DFT results

monoclinic HfO2, In–H defect pair (In(Hf)–H(i)), in its lowest form at each charge
functional: DFT-HSE06
remark: the supercell may bias an open shell's anisotropy; not checked against measurements
transition level above the valence band top at a hydrostatic volume change of -1.5% (+1/0): 0.390 eV
transition level above the valence band top at a hydrostatic volume change of +1.5% (+1/0): 0.419 eV
transition level above the valence band top at -2% biaxial strain in the (001) plane (+1/0): 0.436 eV
transition level above the valence band top at +2% biaxial strain in the (001) plane (+1/0): 0.430 eV
transition level above the valence band top at -1% strain under uniaxial stress along [100] (+1/0): 0.420 eV
transition level above the valence band top at +1% strain under uniaxial stress along [100] (+1/0): 0.388 eV

4H-SiC in #186, Mg–Mg defect pair (Mg(Si)–Mg(Si)), in its lowest form at each charge
functional: DFT-HSE06
remark: the spin is unsure; not checked against measurements
transition level above the valence band top at a hydrostatic volume change of -1.5% (0/-1): 0.696 eV
transition level above the valence band top at a hydrostatic volume change of +1.5% (0/-1): 0.687 eV
transition level above the valence band top at -2% biaxial strain in the (001) plane (0/-1): 0.590 eV
transition level above the valence band top at +2% biaxial strain in the (001) plane (0/-1): 0.629 eV
transition level above the valence band top at -1% strain under uniaxial stress along [100] in the most favourable orientation (0/-1): 0.611 eV
transition level above the valence band top at +1% strain under uniaxial stress along [100] in the most favourable orientation (0/-1): 0.667 eV

alpha-quartz SiO2 in #154, Sn–H defect pair (Sn(Si)–H(i)), in its lowest form at each charge
functional: DFT-HSE06
remark: the supercell may bias an open shell's anisotropy; depends on the cell's size; not checked against measurements
transition level above the valence band top at a hydrostatic volume change of -1.5% (0/-1): 4.333 eV
transition level above the valence band top at a hydrostatic volume change of +1.5% (0/-1): 4.247 eV
transition level above the valence band top at -2% biaxial strain in the (001) plane (0/-1): 4.363 eV
transition level above the valence band top at +2% biaxial strain in the (001) plane (0/-1): 4.228 eV
transition level above the valence band top at -1% strain under uniaxial stress along [100] in the most favourable orientation (0/-1): 4.300 eV
transition level above the valence band top at +1% strain under uniaxial stress along [100] in the most favourable orientation (0/-1): 4.265 eV

cassiterite (SnO2), Pd-on-Sn substitution (Pd(Sn)), in its lowest form at each charge
functional: DFT-HSE06
remark: the supercell may bias an open shell's anisotropy; a doubtful electronic state; not checked against measurements
transition level above the valence band top at a hydrostatic volume change of -1.5% (0/-1): 2.938 eV
transition level above the valence band top at a hydrostatic volume change of +1.5% (0/-1): 2.753 eV
transition level above the valence band top at -2% biaxial strain in the (001) plane (0/-1): 2.926 eV
transition level above the valence band top at +2% biaxial strain in the (001) plane (0/-1): 2.576 eV
transition level above the valence band top at -1% strain under uniaxial stress along [100] (0/-1): 2.859 eV
transition level above the valence band top at +1% strain under uniaxial stress along [100] (0/-1): 2.836 eV

monoclinic ZrO2, Mg–Mg defect pair (Mg(Zr)–Mg(Zr)), in its lowest form at each charge
functional: DFT-HSE06
remark: the pair may not be bound; its two charges lie on unlike sites or axes; not checked against measurements
transition level above the valence band top at a hydrostatic volume change of -1.5% (-2/-4): 2.042 eV
transition level above the valence band top at a hydrostatic volume change of +1.5% (-2/-4): 1.948 eV
transition level above the valence band top at -2% biaxial strain in the (001) plane (-2/-4): 2.151 eV
transition level above the valence band top at +2% biaxial strain in the (001) plane (-2/-4): 1.888 eV
transition level above the valence band top at -1% strain under uniaxial stress along [100] (-2/-4): 2.032 eV
transition level above the valence band top at +1% strain under uniaxial stress along [100] (-2/-4): 1.951 eV

InP, Be–vacancy defect pair (Be(In)–Va(P)), in its lowest form at each charge
functional: DFT-HSE06
transition level above the valence band top at a hydrostatic volume change of -1.5% (+2/0): 0.413 eV
transition level above the valence band top at a hydrostatic volume change of +1.5% (+2/0): 0.625 eV
transition level above the valence band top at -2% biaxial strain in the (001) plane in the most favourable orientation (+2/0): 0.276 eV
transition level above the valence band top at +2% biaxial strain in the (001) plane in the most favourable orientation (+2/0): 0.505 eV
transition level above the valence band top at -1% strain under uniaxial stress along [110] in the most favourable orientation (+2/0): 0.406 eV
transition level above the valence band top at +1% strain under uniaxial stress along [110] in the most favourable orientation (+2/0): 0.510 eV

ordered Hf0.5Zr0.5O2 in #7, Ga–N defect pair (Ga(Hf)–N(O)), an ordered alloy, in its lowest form at each charge
functional: DFT-HSE06
remark: the supercell may bias an open shell's anisotropy; its two charges lie on unlike sites or axes; not checked against measurements
transition level above the valence band top at a hydrostatic volume change of -1.5% (+2/+1): 2.016 eV
transition level above the valence band top at a hydrostatic volume change of +1.5% (+2/+1): 2.023 eV
transition level above the valence band top at -2% biaxial strain in the (001) plane (+2/+1): 2.028 eV
transition level above the valence band top at +2% biaxial strain in the (001) plane (+2/+1): 1.997 eV
transition level above the valence band top at -1% strain under uniaxial stress along [100] (+2/+1): 1.959 eV
transition level above the valence band top at +1% strain under uniaxial stress along [100] (+2/+1): 2.079 eV

Si, Au–In defect pair (Au(Si)–In(Si)), in its lowest form at each charge
functional: DFT-HSE06
remark: the spin is unsure
transition level above the valence band top at a hydrostatic volume change of -1.5% (0/-1): 0.652 eV
transition level above the valence band top at a hydrostatic volume change of +1.5% (0/-1): 0.662 eV
transition level above the valence band top at -2% biaxial strain in the (001) plane in the most favourable orientation (0/-1): 0.455 eV
transition level above the valence band top at +2% biaxial strain in the (001) plane in the most favourable orientation (0/-1): 0.425 eV
transition level above the valence band top at -1% strain under uniaxial stress along [110] in the most favourable orientation (0/-1): 0.555 eV
transition level above the valence band top at +1% strain under uniaxial stress along [110] in the most favourable orientation (0/-1): 0.561 eV